- Sr₃HfZr₂O₉ (P4/mmm): LDA theoretical band-gap energy 3.23 eV
- CaIn2Si2 (P4mm): PBEsol theoretical band-gap energy 0.00 eV
- Hf₂N₂O (C2/c): r²SCAN theoretical band-gap energy 2.52 eV
- BeZnS₂ (P3m1): GW (G0W0 from PBE) theoretical band-gap energy 4.39 eV